acid hydrolysis of the Si–O bond in the SiO2 cluster model Si(OSiH3)3-OSiH3 by aqueous H3O⁺, microsolvated by 3 extra waters, 1 mol/L etchant, associative route / ωB97M-V/C-PCM//B3LYP-D4 (remark: this method missed its lab check; the change with temperature is unreliable; the vibrations don't confirm a saddle; probably too high, as the hydronium must stay beside the bond) / log10 of the Eyring rate per bond in s⁻¹ (80 °C, 1 mol/L of etchant): -5.2 / log10 of the Eyring rate per bond in s⁻¹ (160 °C, 1 mol/L of etchant): -3.9
aqueous-phase Ge-H cleavage reaction between HF and the Ge(SiH3)F2-H cluster representing SiGe, microsolvated by 3 extra waters, 1 mol/L etchant, associative route / DLPNO-CCSD(T)/CBS//B3LYP-D4 plus ωB97M-V/SMD solvation (remark: this method missed its lab check; the change with temperature is unreliable; ωB97M-V's barriers for Ge and SiGe are far above those from measured etch rates) / log10 of the Eyring rate per bond in s⁻¹ (80 °C, 1 mol/L of etchant): -8.4
Si-C bond breaking by OH⁻ in the water-solvated Si(OH)2F-CH3 cluster model of a low-permittivity organosilicate, microsolvated by 3 extra waters, 1 mol/L etchant, associative route / DLPNO-CCSD(T)/CBS//B3LYP-D4 plus ωB97M-V/SMD solvation (remark: this method missed its lab check; the change with temperature is unreliable) / log10 of the Eyring rate per bond in s⁻¹ (80 °C, 1 mol/L of etchant): -7.5
aqueous-phase scission of the silicon–oxygen bond in Si(OH)3-OSi(OH)3 (a molecular model for SiO2) by the H2PO4⁻ ion, microsolvated by 3 extra waters, 1 mol/L etchant, associative route / LC-ωPBE-D3(BJ)/SMD//B3LYP-D4 (remark: this method missed its lab check; the change with temperature is unreliable) / log10 of the Eyring rate per bond in s⁻¹ (80 °C, 1 mol/L of etchant): 3.1 / log10 of the Eyring rate per bond in s⁻¹ (160 °C, 1 mol/L of etchant): 2.8
wet-etch step in which aqueous HF breaks the Si-O bond of SiH2(OH)-OSiH3 (a cluster representing HSQ), microsolvated by 3 extra waters, 1 mol/L etchant, associative route / LC-ωPBE-D3(BJ)/SMD//B3LYP-D4 (remark: this method missed its lab check; the change with temperature is unreliable) / log10 of the Eyring rate per bond in s⁻¹ (80 °C, 1 mol/L of etchant): 4.5
Ge–O bond cleavage in Ge(OH)3-OGe(OH)3 (a cluster model of GeO2) by F⁻ in aqueous solution, microsolvated by 3 extra waters, 1 mol/L etchant, associative route / PBE0-D3(BJ)/SMD//B3LYP-D4 (remark: this method missed its lab check; the change with temperature is unreliable) / log10 of the Eyring rate per bond in s⁻¹ (80 °C, 1 mol/L of etchant): 3.8
HF2⁻-induced Si–N bond scission at the Si(OH)2-NH unit of the silicon nitride model ring Si(OH)2NH(SiH2NH) in water, microsolvated by 3 extra waters, 1 mol/L etchant, associative route / r2SCAN-D4/SMD//B3LYP-D4 (remark: this method missed its lab check; the change with temperature is unreliable; ωB97M-V's Si-N barriers are far below those from measured etch rates) / log10 of the Eyring rate per bond in s⁻¹ (80 °C, 1 mol/L of etchant): 6.5
the aqueous cleavage of the Si-N bond of Si(NH2)2F-NHSiH3 (a cluster model of silicon nitride) by H3PO4 with H3O⁺, 3 further explicit waters, etchant at 1 mol/L, its parts already together, associative path / LC-ωPBE-D3(BJ)/SMD//B3LYP-D4 (remark: this method missed its lab check; the change with temperature is unreliable; probably overstates the barrier, as another protonated group would leave first; ωB97M-V's Si-N barriers are far below those from measured etch rates) / log10 of the Eyring rate per bond in s⁻¹ (80 °C, 1 mol/L of preassociated etchant): 5.4 / log10 of the Eyring rate per bond in s⁻¹ (160 °C, 1 mol/L of preassociated etchant): 6.9
Sn-O bond breaking (Sn-oxo resist model cluster: Sn(OH)3-OSn(OH)2CH3, reagent: H3PO4, solvent: water), microsolvated by 3 extra waters, 1 mol/L etchant, metal binds the entering ligand first / r2SCAN-D4/SMD//B3LYP-D4 (remark: this method missed its lab check; the change with temperature is unreliable; rough, as its top isn't a saddle; the metal has fewer neighbors than in many solids, so may react far more easily than its film; the metal may hold too few waters; ωB97M-V's barriers on metals are below measured ones; forms with a further bridge, which can be much lower, were left out) / log10 of the Eyring rate per bond in s⁻¹ (80 °C, 1 mol/L of etchant): 5.3 / log10 of the Eyring rate per bond in s⁻¹ (160 °C, 1 mol/L of etchant): 6.7
aqueous cleavage of the Si-B bond of Si(OH)3-BH3⁻ (a cluster model of boron-doped silicon) by HF2⁻, with 3 extra water molecules treated explicitly, 1 mol L⁻¹ etchant, direct pathway involving no adduct / PBE0-D3(BJ)/SMD//B3LYP-D4 (remark: this method missed its lab check; the change with temperature is unreliable; continuum solvation is poor at so high a charge) / log10 of the Eyring rate per bond in s⁻¹ (80 °C, 1 mol/L of etchant): -3.1
reaction of HF with Sn(OH)3–OSn(OH)3 (model compound for SnO2) that cleaves the Sn–O linkage in aqueous solution, no further explicit waters, etchant at 1 mol/L, a path on which the metal first binds the new group / r2SCAN-D4/SMD//B3LYP-D4 (remark: this method missed its lab check; the change with temperature is unreliable; the metal has fewer neighbors than in many solids, so may react far more easily than its film; the metal may hold too few waters; ωB97M-V's barriers on metals are below measured ones; forms with a further bridge, which can be much lower, were left out) / log10 of the Eyring rate per bond in s⁻¹ (80 °C, 1 mol/L of etchant): 4.4
reaction of HF with Si(OH)3–OSi(OH)F2 (model compound for SiO2) that cleaves the Si–O linkage in aqueous solution, microsolvated by 3 extra waters, 1 mol/L etchant, associative route / ωB97M-V/C-PCM//B3LYP-D4 (remark: this method missed its lab check; the change with temperature is unreliable) / log10 of the Eyring rate per bond in s⁻¹ (80 °C, 1 mol/L of etchant): 4.4
aqueous-phase H3PO4 attack cleaving the Ge–N linkage of the Ge(OH)3-NH2 cluster representing an oxidized germanium nitride surface, microsolvated by 3 extra waters, 1 mol/L etchant, associative route / LC-ωPBE-D3(BJ)/SMD//B3LYP-D4 (remark: this method missed its lab check; the change with temperature is unreliable) / log10 of the Eyring rate per bond in s⁻¹ (80 °C, 1 mol/L of etchant): 6.2 / log10 of the Eyring rate per bond in s⁻¹ (160 °C, 1 mol/L of etchant): 7.5
aqueous-phase scission of the gallium–nitrogen bond in Ga(OH)2(H2O)-NHGa(OH)2(H2O) (a molecular model for GaN) by the H2PO4⁻ ion, microsolvated by 3 extra waters, 1 mol/L etchant, metal binds the entering ligand first / r2SCAN-D4/SMD//B3LYP-D4 (remark: this method missed its lab check; the change with temperature is unreliable; the metal has fewer neighbors than in many solids, so may react far more easily than its film; the metal may hold too few waters; ωB97M-V's barriers on metals are below measured ones; forms with a further bridge, which can be much lower, were left out) / log10 of the Eyring rate per bond in s⁻¹ (80 °C, 1 mol/L of etchant): 4.5 / log10 of the Eyring rate per bond in s⁻¹ (160 °C, 1 mol/L of etchant): 5.9
reaction of Si(NH2)2(OH)-NHSiH3 (Si3N4 cluster model) with two HF in water to break the Si–N bond, 3 additional explicit water molecules, 1 M preassociated etchant, associative pathway / r2SCAN-D4/SMD//B3LYP-D4 (remark: this method missed its lab check; the change with temperature is unreliable; probably overstates the barrier, as another protonated group would leave first; ωB97M-V's Si-N barriers are far below those from measured etch rates) / log10 of the Eyring rate per bond in s⁻¹ (80 °C, 1 mol/L of preassociated etchant): 5.4
hydrolytic Si–N scission by the acid H3O⁺(aq) in a Si(OH)2F-NHSiH3 cluster representing silicon nitride, microsolvated by 3 extra waters, 1 mol/L etchant, associative route / PBE0-D3(BJ)/SMD//B3LYP-D4 (remark: this method missed its lab check; the change with temperature is unreliable; ωB97M-V's Si-N barriers are far below those from measured etch rates) / log10 of the Eyring rate per bond in s⁻¹ (80 °C, 1 mol/L of etchant): 3.7 / log10 of the Eyring rate per bond in s⁻¹ (160 °C, 1 mol/L of etchant): 3.5